BEEF-vdW predicts that TiNb5CoNi5 (Imm2, No. 44) (remark: doubtful: it includes the strain energy of another functional's geometry) has a mixing enthalpy with respect to Immm TiNb5Co6 and Immm TiNb5Ni6 of 3.951 meV atom⁻¹. GGA-PBEsol predicts that TiNb5Co4Ni2 (Imm2, No. 44) (remark: doubtful: the cell and its end members may not have kept one structure) has a mixing enthalpy with respect to Immm TiNb5Co6 and Immm TiNb5Ni6 of 4.966 meV atom⁻¹. GGA-PBEsol gives TiNb5Co3Ni3 (Imm2) (remark: doubtful: the cell and its end members may not have kept one structure) a mixing enthalpy with respect to Immm TiNb5Co6 and Immm TiNb5Ni6 of 7.217 meV atom⁻¹.